Computed values

ωB97X-D3(BJ) run on transition state of the gas-phase reaction MoH2Cp2 + C6H5OH → MoH2(OC6H5)Cp + CpH, singlet path; second reactant: a molecular model of a phenolic hydroxyl; surface modeled: an oxidised carbon mask, or a resist finished: distance between the Mo and C atoms of the bond being broken = 2.17 Å, Mayer bond order of the breaking Mo–C bond = 1.94, distance between the H and O atoms of the bond being broken = 1.23 Å, Mayer bond order of the breaking H–O bond = 0.38, forming Mo–O bond length = 2.14 Å, Mayer bond order (MBO) of the Mo–O bond being formed = 0.35
ωB97X-D3(BJ) run on the product complex of the gas-phase ligand exchange Mo(CH2CHCH2)Cp(CO)2 + SiCl4 → MoCpCl(CO)2 + SiCl3CH2CHCH2, singlet finished: Mo-C bond length (bond that breaks during the reaction) = 2.27 Å, MBO of the Mo–C bond that breaks in the reaction = 1.35, Si-Cl bond length (bond that breaks during the reaction) = 4.80 Å, MBO of the Si–Cl bond that breaks in the reaction = 0.00, Mo-Cl internuclear distance for the bond formed in going from reactants to products = 2.49 Å, Mo-Cl MBO (bond formed on reaction) = 0.89
ωB97X-D3(BJ) run on intermediate of the gas-phase ligand exchange Mo(CH2CHCH2)Cp(CO)2 + TiCl4 → MoCpCl(CO)2 + Ti(CH2CHCH2)Cl3, singlet, with both the old and the new bonds finished: Mo-C bond length (bond that breaks during the reaction) = 2.38 Å, MBO of the Mo–C bond that breaks in the reaction = 0.95, Ti-Cl bond length (bond that breaks during the reaction) = 2.38 Å, MBO of the Ti–Cl bond that breaks in the reaction = 0.64, Mo-Cl internuclear distance for the bond formed in going from reactants to products = 2.53 Å, Mo-Cl MBO (bond formed on reaction) = 0.62
ωB97X-V run on the product complex of the gas-phase ligand exchange MoO2(C2H5)Cl + Zn(C2H5)2 → MoO2(C2H5)2 + Zn(C2H5)Cl, singlet finished: Mo–C distance for the extra bond between the two reactants = 2.58 Å, order of the additional molybdenum-carbon bond between the two reacting species from Mayer analysis = 0.20, Mo–H distance for the extra bond between the two reactants = 2.20 Å, order of the additional molybdenum-hydrogen bond between the two reacting species from Mayer analysis = 0.17, O–Zn distance for the extra bond between the two reactants = 2.02 Å, order of the additional oxygen-zinc bond between the two reacting species from Mayer analysis = 0.38
ωB97X-D3(BJ) run on gas-phase ligand exchange between Mo(CH₃)Cl₃ and Al(CH₃)₃ to form Mo(CH₃)₂Cl₂ and Al(CH₃)₂Cl finished: new Mo–C bond length in the first product = 2.07 Å, Mayer bond index for the Mo-C bond formed in the first product = 1.11, partial atomic charge (Hirshfeld) on Mo in product 1 = 0.64 e, d(Al–Cl) of the new bond in the second product = 2.11 Å, Al-Cl Mayer BO (bond formed, product 2) = 1.14, Hirshfeld partial charge q(Al) in the second product = 0.58 e